* reactant complex of the gas-phase oxidative addition Rh(hfac)(CO) + HCl → RhH(hfac)Cl(CO), singlet; hfac: hexafluoroacetylacetonate: r²SCAN-D4//ωB97X-D3(BJ) (remark: not checked against measurements) enthalpy relative to the separated reactants at 298 K -94.7 kJ/mol
* the reactant complex of the gas-phase protolysis Al(NH2)2F + NH3 → Al(NH2)3 + HF, singlet: PW6B95-D3(BJ)//ωB97X-D3(BJ) (remark: not checked against measurements) enthalpy relative to the separated reactants at 298 K -99.2 kJ/mol
* the reactant complex of the gas-phase abstraction Pt(CH3)2(cod) + O → Pt(cyclo[CH2CH2CHCHCH2CHCHCH])(CH3)2 + OH, triplet; cod: 1,5-cyclooctadiene: r²SCAN-D4//ωB97X-D3(BJ) (remark: not checked against measurements) enthalpy relative to the separated reactants at 298 K -108.6 kJ/mol
* post-reaction complex for the gas-phase ligand metathesis WOCl4 + Ga(CH3)3 → WO(CH3)Cl3 + Ga(CH3)2Cl, singlet spin state: PBE0-D3(BJ)//ωB97X-D3(BJ) (remark: not checked against measurements) enthalpy relative to the separated reactants at 298 K -108.1 kJ/mol
* the reactant complex of the gas-phase ligand exchange SiH3N(CH3)2 + BBr3 → SiH2BrN(CH3)2 + BHBr2, singlet: ωB97M-V//ωB97X-D3(BJ) (remark: not checked against measurements) enthalpy relative to the separated reactants at 298 K -116.9 kJ/mol
* the product complex of the gas-phase protolysis Sc(N(CH3)2)3 + N2H4 → Sc(N(CH3)2)2(NH2NH) + HN(CH3)2, singlet: PBE0-D3(BJ)//ωB97X-D3(BJ) (remark: not checked against measurements) enthalpy relative to the separated reactants at 298 K -154.5 kJ/mol
* reactant complex of the gas-phase reaction Ru(dmbd)(CO)2 + Si(CH3)(OSiH3)3 → Ru(Si(OSiH3)3)(dmbd)(CH3)(CO)2, singlet; second reactant: a molecular model of a methyl; surface modeled: a low-k organosilicate; dmbd: 2,3-dimethylbutadiene: PW6B95-D3(BJ)//ωB97X-D3(BJ) (remark: not checked against measurements) enthalpy relative to the separated reactants at 298 K -119.7 kJ/mol
* product complex of the gas-phase protolysis MgCp2 + HI → MgCpI + CpH, singlet spin state: r²SCAN-D4//ωB97X-D3(BJ) (remark: not checked against measurements) enthalpy relative to the separated reactants at 298 K -78.3 kJ/mol
* RC for the gas-phase protolysis MoOCl3 + (CH3)2NNH2 → MoO(CH3N(CH3)NH)Cl2 + HCl, calculated as a doublet: PBE0-D3(BJ)//ωB97X-D3(BJ) (remark: not checked against measurements) enthalpy relative to the separated reactants at 298 K -132.9 kJ/mol
* precursor complex in the gas-phase ligand metathesis of WBr5 with SiH2I2 giving WBr4I and SiH2BrI, calculated as a doublet: ωB97M-V//ωB97X-D3(BJ) (remark: not checked against measurements; strong spin-orbit coupling is left out) enthalpy relative to the separated reactants at 298 K -9.2 kJ/mol
* intermediate of the gas-phase protolysis Ti(CH3)2Cp2 + HI → Ti(CH3)2CpI + CpH, singlet state, with the old Ti-C and the new H-C as its only reacting bonds: PBE0-D3(BJ)//ωB97X-D3(BJ) (remark: not checked against measurements) enthalpy relative to the separated reactants at 298 K 87.9 kJ/mol
* RuOF4···CH3OH precursor complex on the gas-phase protolysis pathway to RuO(CH3O)F3 + HF, singlet spin state: ωB97M-V//ωB97X-D3(BJ) (remark: not checked against measurements) enthalpy relative to the separated reactants at 298 K -62.8 kJ/mol
* post-reaction complex for the gas-phase ligand metathesis WOF4 + SiCl(CH3)3 → WOClF3 + SiF(CH3)3, singlet spin state: r²SCAN-D4//ωB97X-D3(BJ) (remark: not checked against measurements) enthalpy relative to the separated reactants at 298 K -70.8 kJ/mol
* the product complex of the gas-phase protolysis Al(CH3)2Cl + HBr → Al(CH3)2Br + HCl, singlet: PW6B95-D3(BJ)//ωB97X-D3(BJ) (remark: not checked against measurements) enthalpy relative to the separated reactants at 298 K -27.5 kJ/mol
* the reactant complex of the gas-phase ligand exchange AlH(CH3)2 + Al(N(CH3)2)3 → AlH(N(CH3)2)(CH3) + Al(N(CH3)2)2(CH3), singlet: ωB97M-V//ωB97X-D3(BJ) (remark: not checked against measurements) enthalpy relative to the separated reactants at 298 K -170.4 kJ/mol
* precursor complex in the gas-phase ligand metathesis of ScHBr2 with BH3 giving ScH2Br and BH2Br, singlet spin state: ωB97M-V//ωB97X-D3(BJ) (remark: not checked against measurements) enthalpy relative to the separated reactants at 298 K -231.7 kJ/mol
* the reactant complex of the gas-phase ligand exchange PtF6 + SiH2Cl2 → PtHF5 + SiHCl2F, triplet: PBE0-D3(BJ)//ωB97X-D3(BJ) (remark: not checked against measurements; strong spin-orbit coupling is left out) enthalpy relative to the separated reactants at 298 K -11.8 kJ/mol
* the reactant complex of the gas-phase protolysis WOCl4 + CH3SH → WO(CH3S)Cl3 + HCl, singlet: PW6B95-D3(BJ)//ωB97X-D3(BJ) (remark: not checked against measurements) enthalpy relative to the separated reactants at 298 K -58.5 kJ/mol
* the product complex of the gas-phase protolysis Ni(acac)2 + HI → Ni(acac)I + Hacac, triplet; Hacac: acetylacetone (enol), acac: acetylacetonate: ωB97M-V//ωB97X-D3(BJ) (remark: not checked against measurements; a ground state's spin is unsure) enthalpy relative to the separated reactants at 298 K -81.1 kJ/mol
* reactant complex of the gas-phase oxidative addition Rh(C2H4)Cp + H2S → RhH(C2H4)Cp(SH), singlet spin state: ωB97M-V//ωB97X-D3(BJ) (remark: not checked against measurements) enthalpy relative to the separated reactants at 298 K -103.2 kJ/mol
* intermediate of the gas-phase ligand exchange Sc(Me-amd)Cp2 + AlH3 → ScHCp2 + AlH2(Me-amd), singlet, with both the old and the new bonds; Me-amd: N,N'-dimethylacetamidinate: PW6B95-D3(BJ)//ωB97X-D3(BJ) (remark: not checked against measurements) enthalpy relative to the separated reactants at 298 K -159.2 kJ/mol
* post-reaction complex of the gas-phase protolysis Ta(CH3O)4(OH) + H2O → Ta(CH3O)3(OH)2 + CH3OH, singlet spin state: PW6B95-D3(BJ)//ωB97X-D3(BJ) (remark: not checked against measurements) enthalpy relative to the separated reactants at 298 K -38.9 kJ/mol
* reactant complex of the gas-phase protolysis Rh(cod)Cp + HBr → Rh(cod)Br + CpH, singlet; cod: 1,5-cyclooctadiene: PBE0-D3(BJ)//ωB97X-D3(BJ) (remark: not checked against measurements) enthalpy relative to the separated reactants at 298 K -30.6 kJ/mol
* post-reaction complex for the gas-phase ligand metathesis IrF6 + In(CH3)3 → Ir(CH3)F5 + In(CH3)2F, quartet state: PBE0-D3(BJ)//ωB97X-D3(BJ) (remark: not checked against measurements; strong spin-orbit coupling is left out) enthalpy relative to the separated reactants at 298 K -304.8 kJ/mol